Formula	Space group	System	Functional	Remark	Result
non-crystalline RuO2 skin on Ru(0001) carrying 3.8 OH groups per nm² (native oxide of ruthenium, modelled)	-	reaction MoCl5 → MoCl4* + Cl*, 1.57 nm² surface unit cell	rev-vdW-DF2//r²SCAN+rVV10	not checked against measurements; its electronic state is in doubt; one patch of a glass that a learned potential made; other bonds change too	reaction energy (from the separated reactants to the adsorbed products) -2.17 eV
Rh(CH2CHCH2)(CH2CHCH) adsorbed on Rh(211)	-	-	r²SCAN+rVV10//rev-vdW-DF2	the same calculation in rev-vdW-DF2 missed its lab check; the slab's lower magnetic state isn't used	formation energy (against Rh(s), CH4(g) and H2(g)) 4.15 eV
reaction Co(Me-amd)2(g) + 2 SiH3CH3(g) → CoSi2(s) + 2 CH3NC(CH3)NCH2(g) + C2H4(g) + 5 H2(g)	-	Me-amd: N,N'-dimethylacetamidinate	r²SCAN+rVV10//rev-vdW-DF2	this method missed its lab check, putting depositions too far uphill	electronic reaction energy 2.47 eV; reaction free energy with each gas at 1 bar (200 °C) -0.86 eV; reaction free energy with each gas at 1 bar (300 °C) -1.42 eV; reaction free energy with each gas at 1 bar (400 °C) -1.99 eV
Ag	Fm-3m	free-standing 1.19 nm thick (111) film, 5 atomic layers, 300 K, current along [10-1]	PBEsol on rescaled r²SCAN geometries	not checked against measurements	ballistic conductance per width 14.0 G₀/nm; ballistic conductance per cross-sectional area 0.927 ×10¹⁵ S/m²; ratio to the bulk's ballistic conductance per area 1.00; ratio to the bulk's conductivity (at the same constant relaxation time) 0.955
gas-phase reaction Al(C2H5)2(MeCp) → Al(C2H5)2 + MeCp	-	-	a collision-limit estimate on r²SCAN-D4//PBE0-D3(BJ) with Lindemann falloff	not checked against measurements	log10 of an upper bound on the rate constant in s⁻¹ (300 °C, in 100 Pa of N2) -7.7
H interstitial in low-density amorphous InGaZnO4 (5.24 g/cm³)	-	168-atom cell, configuration 5	r²SCAN + transition-state theory	a learned potential made the glass; the activation energy is too high, to judge by measurements	log10 of the defect's diffusivity in cm²/s (charge +1, at 100 °C) -15.2; log10 of the defect's diffusivity in cm²/s (charge +1, at 200 °C) -12.4; log10 of the defect's diffusivity in cm²/s (charge +1, at 300 °C) -10.6; log10 of the defect's diffusivity in cm²/s (charge +1, at 400 °C) -9.4
amorphous In-Zn oxide (In:Zn = 1:1)	-	O atom (neighbours Zn at 1.96 Å (which has 4 O), Zn at 2.02 Å (4 O), In at 2.26 Å (5 O), In at 2.27 Å (6 O); 2.52 Å from the defect) at an O vacancy (charge +2; the missing O was bonded to 2 In and 1 Zn; nearest metals In at 2.1 Å, Zn at 2.2 Å, In at 2.3 Å, Zn at 2.9 Å and In at 2.9 Å)	LAK ΔSCF on r²SCAN geometries	not checked against measurements; a learned potential made the glass; without the cell's charged background, about 0.2 eV higher per unit of positive charge	core-level O 1s binding-energy shift (relative to its element's mean in the defect-free film) 0.36 eV
wurtzite ZnO with Mg on 16.7% of the cation sites	-	(0001) film at 0% biaxial strain, one quasi-random Zn40Mg8O48 cell	r²SCAN+rVV10	-	mean Born effective charge of Zn (perpendicular to c) 2.05 e; mean Born effective charge of Zn (along c) 2.10 e; mean Born effective charge of Mg (perpendicular to c) 1.91 e; mean Born effective charge of Mg (along c) 1.97 e; mean Born effective charge of O (perpendicular to c) -2.02 e; mean Born effective charge of O (along c) -2.08 e
Si–O bond-breaking step in the wet etching of SiO2 (modeled by the Si(OSiH3)F2-OSiH3 cluster) by aqueous HF with acetic acid	-	associative mechanism, 3 additional explicit waters, preformed etchant complex at 1 mol/L	PBE0-D3(BJ)/SMD//B3LYP-D4	this method missed its lab check	Gibbs energy barrier at 25 °C (largest rise from the reactants or any minimum reached first) 45.0 kJ/mol; log10 of the Eyring rate per bond in s⁻¹ (25 °C, 1 mol/L of preassociated etchant) 4.9
AbBcA BaCcB-stacked α-In2Se3 bilayer with the fourfold-coordinated sides facing outward	-	out-of-plane pressure of 8 GPa, stacking labeled bottom to top, anions in uppercase	r²SCAN+rVV10	not checked against measurements; a layer's own planes slip at some shifts, so it may keep its form only by symmetry; the stacking is a saddle in r2SCAN+rVV10 once the layers' own planes may shear	valence band maximum relative to the vacuum above (at 0.42 of the way from Γ to K) -4.708 eV; share of the valence band maximum on layer 1 from the bottom 51 %; share of the valence band maximum on layer 2 from the bottom 49 %; conduction band minimum relative to the vacuum above (at Γ) -4.206 eV; share of the conduction band minimum on layer 1 from the bottom 47 %; share of the conduction band minimum on layer 2 from the bottom 53 %
initially bare Ge(100), with buckled dimers (p(2×2)), after adsorbing 4.7 Cl per nm²	-	1.28 nm² cell	r²SCAN+rVV10	this method missed its lab check on level shifts	highest occupied level of the slab's upper half (relative to vacuum) -6.19 eV; lowest unoccupied level of the slab's upper half (relative to vacuum) -5.36 eV
hcp Ru Σ7 (21-30)[0001] symmetrical tilt grain boundary with S impurity	-	most open Ru substitutional site, solute coverage 1/0.61 nm⁻²	DFT-r2SCAN	this method missed its lab check	segregation energy from a substitutional site in bulk Ru (negative if bound) -1.37 eV
B at the bcc Mo Σ3(110) twist grain boundary	-	1 solute atom per 0.84 nm²	DFT-r2SCAN	only its sign was checked against measurements	Rice-Wang change in the work of separation per solute atom (negative if embrittling) (solute at its most stable site on either fracture surface) -0.45 eV; change in the work of separation per area (solute at its most stable site on either fracture surface) -0.09 J/m²
the reaction Ir(Me-amd)* + H* → Ir* + HMe-amd* on Al/Ir-terminated IrAl(110)	-	HMe-amd: N,N'-dimethylacetamidine, Me-amd: N,N'-dimethylacetamidinate	rev-vdW-DF2	-	Ir-N distance in the transition state (breaking bond) 2.20 Å; N-H distance in the transition state (forming bond) 1.50 Å; magnitude of the transition state's imaginary frequency (rigid slab) 686 cm-1; net Bader charge on the adsorbate in the transition state -1.29 e; zero-point correction to the forward barrier -0.02 eV
gaseous TiF(OH)	-	name: fluoro(hydroxo)titanium	ωB97X-D3(BJ)	-	zero-point energy 0.392 eV
Zn/Si co-substituted wurtzite AlN with cation-site fractions of 16.7% Zn and 16.7% Si	-	(0001) film, 0% biaxial strain, one Al32Zn8Si8N48 SQS, single-domain	r²SCAN+rVV10	this method missed its lab check	piezoelectric constant d33,f of a clamped film (along its normal) 3.07 pm/V
gas-phase dissociative electron attachment e⁻ + GeCl4(PMe3) → GeCl3(PMe3)⁻ (as loosely held pieces) + Cl	-	-	PBE0-D3(BJ)//ωB97X-D3(BJ)	not checked against measurements	thermochemical threshold energy at 0 K 0.17 eV
Cu3Au-type ScIr3	-	-	DFT-r2SCAN	not checked against measurements	share of the Fermi surface area (open sheets) 46 %; share of the Fermi surface area (closed hole pockets) 46 %; share of the Fermi surface area (closed electron pockets) 8 %
Ga diffusion along the Σ9 (221)[1-10] symmetric tilt grain boundary in fcc Au	-	-	RPBE	the same calculation in r2SCAN missed its lab check	migration barrier of the pair of substitutional Ga and a vacancy on Au sites (along [1-10]) 0.29 eV; migration barrier of the pair of substitutional Ga and a vacancy on Au sites (along [11-4]) 0.36 eV; migration barrier of the Ga interstitial or interstitialcy (along [1-10]) 0.33 eV; migration barrier of the Ga interstitial or interstitialcy (along [11-4]) 0.80 eV
OH⁻ loss from RuCl2(OH)⁻ to form RuCl2 in the gas phase	-	-	ωB97M-V//ωB97X-D3(BJ)	not checked against measurements	dissociation energy at 0 K 3.80 eV
an O vacancy with added H near the interface of amorphous Al2O3 on amorphous InGaZnO4	-	1.4 Å into the amorphous Al2O3 from interface 2	DFT-HSE06	one site in one model; a nearby site is lower; a lower state of another sort isn't counted; a lower structure may be missing; the passivant doesn't stay bonded at the defect; includes a wider rearrangement of the stack; its depth differs with its charge; not checked against measurements	binding energy (positive if bound) relative to interstitial H 5.2 Å into the amorphous Al2O3 (Fermi level at the VBM of amorphous InGaZnO4) -0.26 eV; binding energy (positive if bound) relative to interstitial H 5.2 Å into the amorphous Al2O3 (Fermi level at mid-gap of amorphous InGaZnO4) -0.26 eV; binding energy (positive if bound) relative to interstitial H 5.2 Å into the amorphous Al2O3 (Fermi level at the CBM of amorphous InGaZnO4) -0.26 eV
(001)-oriented SrNbO3/P4mm-KNbO3/SrNbO3 heterostructure with SrO-terminated electrodes under short-circuit boundary conditions	-	17 cation layers, NbO2-terminated, cubic perovskite SrNbO3 strained to match the film, abrupt interfaces, single domain	RPBE on r²SCAN+rVV10 geometries	the same calculation in r2SCAN+rVV10 missed its lab check; sensitive to the k-mesh; carriers spilled into the film in r2SCAN+rVV10, so barriers and fields reflect a pinned band edge, not the interface; rough, as the potential in the film isn't linear; includes any change in the interface's bonding	change in the electron barrier on polarization switching (pointing away from the electrode minus toward it) -0.09 eV
gas-phase reaction GeHBr3 → GeHBr2 + Br	-	-	r²SCAN-D4//PBE0-D3(BJ)	-	bond dissociation enthalpy at 298 K 310.6 kJ/mol
amorphous In-Ga-Zn oxide (In:Ga:Zn = 2:1:1)	-	In atom (with a share of the trapped electrons; neighbours O at 2.14, 2.23, 2.23 and 2.54 Å; nearest metal Ga at 2.80 Å; 1.75 Å from the defect) at an O vacancy holding one H (charge -1; as H on metal; the missing O was bonded to 2 In and 1 Ga; nearest metals Ga at 1.5 Å, In at 1.7 Å, In at 2.3 Å, Ga at 3.8 Å and In at 3.9 Å)	HSE06 ΔSCF on r²SCAN geometries	not checked against measurements; a learned potential made the glass; metals trap two of the electrons, and in HSE06 such forms are almost never as stable as charge +1; without the cell's charged background, about 0.2 eV higher per unit of positive charge	core-level In 3d binding-energy shift (relative to its element's mean in the defect-free film) -0.23 eV